## trigonal Cs3Sb2Br9, ε_[1-100] = +2%, uniaxial
WC results
strain energy: 0.678 meV/atom
σ_uniaxial (tensile > 0): 0.290 GPa

## SnSiO4 [Cmmm], -1.5% biaxial strain in the (001) plane
PET-MAD-S 1.6 (machine-learned potential) results
strain energy: 6.445 meV/atom
mean biaxial stress (tension positive): -7.143 GPa

## ordered PbTe0.5S0.5 [R-3m, No. 166], +3% (0001) biaxial strain, out-of-plane dimension fixed
PET-OMat-S (machine-learned potential) results
strain energy: 15.80 meV/atom
mean biaxial stress (tension positive): 2.655 GPa

## Ni3S4 [Fd-3m, No. 227], ε_[111] = -1.5%, uniaxial
PET-OMat-S (machine-learned potential) results
strain energy: 0.802 meV/atom
σ_uniaxial (tensile > 0): -1.722 GPa

## ordered AlSe0.5S0.5 [P-6m2, No. 187], (0001) biaxial strain, ε = -0.8%
PBE+D3(BJ) results
strain energy: 1.346 meV/atom
mean biaxial stress (tension positive): -1.027 GPa

## PtSi4 [P4/nbm, No. 125], ε_[100] = -4.5%, uniaxial
PBE results
strain energy: 5.604 meV/atom
σ_uniaxial (tensile > 0): -1.519 GPa

## Al2AsSb [R3m], +2.4% biaxial strain in the (10-10) plane
SevenNet-0 (machine-learned potential) results
strain energy: 8.215 meV/atom
mean biaxial stress (tension positive): 2.047 GPa

## Hf3Zr2N5 [R-3m], -1.5% uniaxial strain along [010]
PET-OMat-S (machine-learned potential) results
strain energy: 2.534 meV/atom
σ_uniaxial (tensile > 0): -4.664 GPa

## W2S3Se [Cm], -1% biaxial strain in the (100) plane
PBE+D3(BJ) results
strain energy: 3.426 meV/atom
mean biaxial stress (tension positive): -2.917 GPa

## Mn2ReCSn [P4/mmm, No. 123], (001) biaxial strain, ε = +1%
MACE-MPA-0 (machine-learned potential) results
strain energy: 1.884 meV/atom
mean biaxial stress (tension positive): 2.291 GPa

## α-CsCl [Pm-3m, No. 221], (111) biaxial strain, ε = -0.5%
revPBE+D3 results
strain energy: 0.209 meV/atom
mean biaxial stress (tension positive): -0.179 GPa

## TiTa2NbC4 [C2/m], -1% uniaxial strain along [100]
PET-MAD-S 1.6 (machine-learned potential) results
strain energy: 1.104 meV/atom
σ_uniaxial (tensile > 0): -3.230 GPa

## EuPbTe2 [R-3m, No. 166], ε_[0001] = -0.8%, uniaxial
PET-OMat-S (machine-learned potential) results
strain energy: 0.224 meV/atom
σ_uniaxial (tensile > 0): -0.250 GPa

## PI3 [R-3, No. 148], -1.5% strain along the [1-100] axis, no transverse cell relaxation
rev-vdW-DF2 results
strain energy: 0.798 meV/atom
σ_uniaxial (tensile > 0): -0.428 GPa

## Sc5AlN6 [C2/m, No. 12], +2% (001) biaxial strain, out-of-plane dimension fixed
SevenNet-0 (machine-learned potential) results
strain energy: 12.27 meV/atom
mean biaxial stress (tension positive): 8.594 GPa

## Ba4Bi3 [I-43d], -0.75% biaxial strain in the (111) plane
CHGNet 0.3.0 (machine-learned potential) results
strain energy: 0.381 meV/atom
mean biaxial stress (tension positive): -0.169 GPa

## wurtzite BAs, +2.4% (0001) biaxial strain, out-of-plane dimension fixed
PBE results
strain energy: 17.09 meV/atom
mean biaxial stress (tension positive): 7.710 GPa

## Ba2ZrTiO6 [P4/mmm, No. 123], [001]–[110] shear strain: +3%
MACE-MPA-0 (machine-learned potential) results
strain energy: 3.638 meV/atom
σ_shear: 2.744 GPa

## Ni3Sn2Bi2 [C2/m, No. 12], -3% (010) biaxial strain, out-of-plane dimension fixed
PET-OMat-S (machine-learned potential) results
strain energy: 21.01 meV/atom
mean biaxial stress (tension positive): -6.216 GPa

## MgGaAlO4 [Imma], -1.5% biaxial strain in the (001) plane
PBEsol results
strain energy: 3.451 meV/atom
mean biaxial stress (tension positive): -3.554 GPa

## KLiHI [P4mm, No. 99], (100) biaxial strain, ε = +3%
PBE+D3(BJ) results
strain energy: 6.904 meV/atom
mean biaxial stress (tension positive): 1.312 GPa

## SnPbGe2 [P-4m2, No. 115], -1.5% (110) biaxial strain, out-of-plane dimension fixed
optB86b-vdW results
strain energy: 4.234 meV/atom
mean biaxial stress (tension positive): -1.514 GPa

## CuAu-type In0.5Ga0.5As, (001) biaxial strain, ε = -0.8%
r2SCAN results
strain energy: 1.065 meV/atom
mean biaxial stress (tension positive): -0.806 GPa

## Ge2SbGaTe5 [P3m1, No. 156], (0001) biaxial strain, ε = +1.5%
LDA results
strain energy: 2.478 meV/atom
mean biaxial stress (tension positive): 1.029 GPa